Computed values

Task: estimate the r²SCAN result for TaY2C2 (C2/c).
Answer: volume 17.3 Å³ per atom

Task: estimate the HSE result for SrGeSe2 (P2_1/c).
Answer: volume 29.0 Å³ per atom

Q: What does r²SCAN give for FeNiLiO4 (P-1)?
A: The volume is 9.7 Å³ per atom.

Task: estimate the r²SCAN result for Pd15OsSe32 (P-1).
Answer: volume 20.7 Å³ per atom